HfO2 in Pca21, Ti on Hf's site, in its lowest form at each charge
functional: HSE06
remark: the supercell may bias an open shell's anisotropy; not checked against measurements
(-1/-2) charge transition level above the VBM at -1.5% hydrostatic volume change: 5.312 eV
(-1/-2) charge transition level above the VBM at +1.5% hydrostatic volume change: 5.099 eV
(-1/-2) charge transition level above the VBM at -2% biaxial strain in the (001) plane: 5.357 eV
(-1/-2) charge transition level above the VBM at +2% biaxial strain in the (001) plane: 5.051 eV
thermodynamic transition level ε(-1/-2) relative to the valence band maximum, uniaxial stress along [100] giving -1% strain: 5.196 eV
thermodynamic transition level ε(-1/-2) relative to the valence band maximum, uniaxial stress along [100] giving +1% strain: 5.208 eV

3C-CSi in F$\bar{4}$3m, cubic, Mn$_{\mathrm{Si}}$, lowest-energy structure taken separately for each charge
functional: HSE06
remark: not checked against measurements
(0/-1) charge transition level above the VBM at -1.5% hydrostatic volume change: 1.677 eV
(0/-1) charge transition level above the VBM at +1.5% hydrostatic volume change: 1.589 eV
charge transition level ε(0/-1) relative to the VBM at -2% biaxial strain in the (001) plane, most favorable defect orientation: 1.711 eV
charge transition level ε(0/-1) relative to the VBM at +2% biaxial strain in the (001) plane, most favorable defect orientation: 1.327 eV
ε(0/-1) − E$_{VBM}$ for the lowest-energy orientation under [110] uniaxial stress at -1% strain: 1.595 eV
ε(0/-1) − E$_{VBM}$ for the lowest-energy orientation under [110] uniaxial stress at +1% strain: 1.575 eV

alpha-Al$_{2}$O$_{3}$ in R$\bar{3}$c, rhombohedral, F$_{\mathrm{O}}$–F$_{\mathrm{O}}$ center, lowest-energy structure taken separately for each charge
functional: HSE06
remark: not checked against measurements
(0/-2) charge transition level above the VBM at -1.5% hydrostatic volume change: 7.791 eV
(0/-2) charge transition level above the VBM at +1.5% hydrostatic volume change: 7.693 eV
(0/-2) charge transition level above the VBM at -2% biaxial strain in the (001) plane: 7.702 eV
ε(0/-2) − E$_{VBM}$ for the lowest-energy orientation under [100] uniaxial stress at -1% strain: 7.720 eV
ε(0/-2) − E$_{VBM}$ for the lowest-energy orientation under [100] uniaxial stress at +1% strain: 7.664 eV